Calculated properties

Crystal; Case; Functional; Remark; Result
gas-phase reaction InHCl2 → InHCl + Cl; -; a collision-limit estimate on r²SCAN-D4//PBE0-D3(BJ); not checked against measurements; "log₁₀ of the upper-bound high-pressure-limit rate coefficient in s⁻¹ at 200 °C -24.9; log₁₀ of the upper-bound high-pressure-limit rate coefficient in s⁻¹ at 300 °C -17.6; log₁₀ of the upper-bound high-pressure-limit rate coefficient in s⁻¹ at 400 °C -12.5"
freestanding (-101)-oriented monoclinic HfO2 (P21/c) thin film with a thickness of 8 cation layers; 3 NH3 adsorbed on each surface per 35 Å² cell; one-shot HSE06 on r²SCAN+rVV10 orbitals and geometries; "not checked against measurements; some molecules are loosely bound and turn easily; sensitive to the arrangement of H"; ΔIP vs. bare film (bulk VBM reference, mean of both surfaces) -2.63 eV
the transition state of the gas-phase reaction MoF6 + SiH3NHSiH3 → Mo(N(SiH3)2)F5 + HF; "singlet path; second reactant: a molecular model of an imide bridge; surface modeled: silicon nitride"; ωB97X-D3(BJ); -; "distance between the Mo and F atoms of the bond being broken 2.29 Å; order of the breaking molybdenum-fluorine bond from Mayer analysis 0.48; distance between the H and N atoms of the bond being broken 1.39 Å; order of the breaking hydrogen-nitrogen bond from Mayer analysis 0.26; bond-forming Mo···N distance 2.06 Å; MBO(Mo···N) for the bond being formed 0.84"
am-InGaZnO4; "O atom (neighbours Ga at 1.84 Å (which has 4 O), In at 2.17 Å (6 O), In at 2.21 Å (4 O); 2.61 Å from the defect) at an O vacancy (charge +1; the missing O was bonded to 3 In and 1 Ga; nearest metals In at 2.0 Å, In at 2.1 Å, In at 2.4 Å, Ga at 2.4 Å and Ga at 2.9 Å)"; HSE06 on r²SCAN geometries; "not checked against measurements; a learned potential made the glass; this form is never the stable one in HSE06"; "one-third of the trace of the ¹⁷O hyperfine tensor -57.5 MHz; principal ¹⁷O hyperfine coupling constant of smallest magnitude -47.4 MHz; ¹⁷O hyperfine principal value (intermediate in magnitude) -47.6 MHz; principal ¹⁷O hyperfine coupling constant of largest magnitude -77.5 MHz"
gaseous Mo(Me-amd); name: (N,N'-dimethylacetamidinato)molybdenum; ωB97M-V//ωB97X-D3(BJ); not checked against measurements; "vertical ionisation energy (VIE) 5.66 eV; IE_ad 5.19 eV; EA_v 0.22 eV"
vacancy of As in free-standing monolayer arsenene (buckled honeycomb); -; dielectric-dependent range-separated hybrid r²SCAN; "depends on the cell's size; such values missed their lab check"; "E(+/0) - E_VBM 0.51 eV; donor ionization energy (+/0) 2.57 eV; charge-state transition energy E(+1/0) on the absolute vacuum scale -5.78 eV"
Nb(110) with 0.8 F per nm² on its terrace; etch step *NbOF + *F → NbOF2(g) (the Nb is an adatom, and takes F from the terrace), 1.23 nm² cell; rev-vdW-DF2//r²SCAN+rVV10; not checked against measurements; ΔE to the adsorbed final state, prior to desorption 0.52 eV
gaseous IrO2F⁺; doublet, cation of: fluorodioxoiridium; ωB97X-D3(BJ); -; ZPE 0.209 eV
monoclinic HfO2(001) sandwiched between Ti3AlC(001) electrodes; "Al atom (bonded to 1 O at 1.88 Å, 1 N at 2.00 Å and 3 Ti at 2.81 to 2.98 Å; bonded to the added N; in the electrode's outer plane) at interstitial N (0.4 Å outside the electrode's outer plane) in a stack"; r²SCAN ΔSCF; "atoms' shifts narrowly missed their lab check; one small model of the interface; the stack's own moments are left out"; BE(Al 2p) from the Fermi level after calibration against a single measured line 73.33 eV
CH2CHCC(a) → CHCHCC(a) + H(a) on the Al-terminated (110) face of Al3Ta; -; RPBE//rev-vdW-DF2; -; forward activation barrier from the adsorbed reactant 1.19 eV
x = 1.5 composition of a-SiOₓ modeled by Si44O66; reaction Si-Si + NH3 → Si-NH2 + H-Si of one molecule with one Si-Si bond, at one 2.36 Å bond picked for a low product, with the attacked Si bonded to 2 O and 2 Si, and the leaving Si to 2 O and 2 Si at angles of 97°, 115° and 117° to the bond, with the molecule beside it, before it reacts; r²SCAN+rVV10; the glass is a bond-switching model; "Bader effective charge of the Si being attacked 2.08 e; q_Bader(leaving Si) 1.52 e; Bader charge of the molecule-derived N -1.27 e; transferred-H Bader charge 0.43 e"
one Sb atom on suspended single-layer 1H-WSe2 with a pair of neighbouring V_Se in the upper face; adsorbed from above, 79-atom sheet supercell; HSE06+rVV10 on r²SCAN+rVV10 geometries; -; "energy of the highest occupied state referenced to the atom-side vacuum level -5.56 eV; ε_LUMO relative to E_vac on the atom's side -5.01 eV"
clean NiAl(110); "C atom (in CF2; bonded to 2 F, and to Ni of the surface) of reacted CF3 (split into CF2 (on Ni) and F (on Al)), at a coverage of 1.08/nm²"; r²SCAN ΔSCF on r²SCAN+rVV10 geometries; "not checked against measurements; other products may be lower"; "ΔE_B(C 1s) relative to C bound to 4 H in CH4(g), with the adsorbate-free work function φ added to the Fermi-referenced E_B 1.24 eV; initial-state (IS) shift of the C 1s core-electron binding energy from that of C attached to 4 H in gaseous CH4, corrected by adding the adsorbate-free surface's work function 6.86 eV; core-hole screening part of ΔE_B(C 1s) relative to C coordinated by 4 H in CH4(g), with the adsorbate-free work function Φ added -5.62 eV"
an interstitial O2 molecule in amorphous In-Ga-Zn oxide (In:Ga:Zn = 4:1:1); -; HSE06 (relaxed in HSE06); "a learned potential made the glass; not checked against measurements, and a related check on crystals missed"; "standard deviation of the defect transition level between charge states 0 and -2 across sites neighbouring voids 0.19 eV; standard deviation of the defect transition level between charge states 0 and -1 across sites neighbouring voids 0.19 eV; standard deviation of the defect transition level between charge states -1 and -2 across sites neighbouring voids 0.33 eV"
amorphous Al2O3 surface at a coverage of 7.2 F atoms per nm²; Si atom (bonded to N and 3 C) of intact adsorbed SiMe3(NMe2), at a coverage of 0.90/nm²; PBEsol ΔSCF on r²SCAN+rVV10 geometries; "its lab check passed, but had no case like this; one small patch, and a learned potential made the glass; the surface is metastable, as it has a lower form; a bond of the surface opens"; binding energy E_b of the silicon 2p3/2 level with respect to the vacuum level of the surface without adsorbates (calibrated to one measured line) 107.27 eV
gaseous RhI4; name: rhodium tetraiodide; ωB97M-V//ωB97X-D3(BJ); "not checked against measurements; a ground state's spin is unsure; probably a little low, as the bonds to iodine come out too short"; vertical electron detachment energy of the anion 4.40 eV
amorphous indium gallium oxide with an atomic In:Ga ratio of 3:1; "O atom (bonded to 4 In; 3.66 Å from the defect) at an O vacancy holding one H (charge +1; as H on metal; the missing O was bonded to 4 In; nearest metals In at 2.0 Å, In at 2.4 Å, In at 2.5 Å, In at 2.6 Å and In at 3.2 Å)"; r2SCAN; "not checked against measurements; a learned potential made the glass; without the cell's charged background, about 0.2 eV higher per unit of positive charge; with the core hole its sign may differ"; "initial-state chemical shift of the O 1s binding energy from its mean in the defect-free film 0.32 eV; initial-state O 1s core-level shift (CLS) from the same atom's binding energy in the pristine structure -0.04 eV"
the gas-phase reaction Ti(OEt)4 + HF → TiF(OEt)3 + EtOH; -; PBE0-D3(BJ); -; "absolute wavenumber of the transition state's imaginary normal mode 403 1/cm; d(F-H) of the breaking bond in the transition state 1.126 Å; d(Ti-O) of the breaking bond in the transition state 1.971 Å; TS O-H bond distance (bond being made) 1.209 Å; TS Ti-F bond distance (bond being made) 2.257 Å"
a free-standing (-111) film of 8 cation layers cut from monoclinic (P21/c) ZrO2; with 4 × (O replaced by 2 F) on each face per 44 Å² cell; r²SCAN+rVV10; not checked against measurements; "layer-resolved ECoN averaged over both slab faces, cation layer 1 from the surface 6.6; layer-resolved ECoN averaged over both slab faces, cation layer 2 from the surface 6.8; layer-resolved ECoN averaged over both slab faces, cation layer 3 from the surface 6.7; layer-resolved ECoN averaged over both slab faces, cation layer 4 from the surface 6.7"
CH3OH on β-Mo2N(001) with both Mo and N atoms in the terminating layer; -; optB88-vdW//rev-vdW-DF2; the same calculation in rev-vdW-DF2 missed its lab check on binding energies; "G_ads (harmonic), 10 Pa, 200 °C 0.17 eV; G_ads (harmonic), 10 Pa, 300 °C 0.41 eV; G_ads (harmonic), 10 Pa, 400 °C 0.64 eV"
Ru at the Σ3(111)[1-10] coherent twin boundary in fcc Cu; substituted for Cu, areal solute concentration 3.01 atoms/nm²; LAK + Landauer transport; "the same calculation in r2SCAN missed its lab check on pure metals' clean boundaries; the solute hardly binds there; the solute's site lies off the boundary plane; may not be converged"; "RA_doped − RA_clean 0.425 fΩ m²; specific resistance (resistance × area) 0.451 fΩ m²; mean electron reflectivity 33.5 %; Landauer conductance divided by cross-sectional area 0.7422 ×10¹⁵ S/m²"
wurtzite GaN with Gd on 4.17% of the cation sites; stress-free, one quasi-random Ga46Gd2N48 cell; r²SCAN+rVV10; -; "effective coordination number of Ga 4.0; mean bond length around Ga 1.949 Å; effective coordination number of Gd 4.0; mean bond length around Gd 2.218 Å; effective coordination number of N 3.9; mean bond length around N 1.952 Å"
metathesis reaction HfF4 + Si2H6 → HfHF3 + SiH3SiH2F in the gas phase; -; CCSD(T)//ωB97X-D3(BJ); "not checked against measurements; the saddle lies below the separated products; its basis overbinds saddles with such heavy atoms, so the barrier is probably too low"; enthalpy of the singlet transition state relative to the separated reactants at 298 K 87.8 kJ/mol
one Cd atom on free-standing graphene with a divacancy whose 4 rim atoms each carry one H; -; r²SCAN+rVV10; this method missed its lab check; "E_sheet + E_free atom − E_sheet+atom at the most stable site 0.21 eV; transition-state energy for penetration relative to the free atom 3.69 eV; formation energy at the most stable site, referenced to bulk Cd 1.11 eV; energy of the penetration transition state referenced to bulk Cd 5.01 eV; lowest-energy-site energy with respect to an adatom on the pristine monolayer -0.04 eV; energy difference between the penetration transition state and an adatom on the pristine sheet, positive if the transition state is higher 3.86 eV"